DFT results

Ba3CoN2F [No. 123] by r²SCAN => volume dependence of the magnetic moment, ∂ln m/∂ln V 0.27, B 62.8 GPa
ThCo2Si2 [No. 139] by r²SCAN => volume dependence of the magnetic moment, ∂ln m/∂ln V 1.73, B 156 GPa
Hf3CoSi3 [No. 12] by r²SCAN => volume dependence of the magnetic moment, ∂ln m/∂ln V 2.95, B 168 GPa
V4AlC2Sb [No. 187] by r²SCAN => volume dependence of the magnetic moment, ∂ln m/∂ln V 5.84, B 164 GPa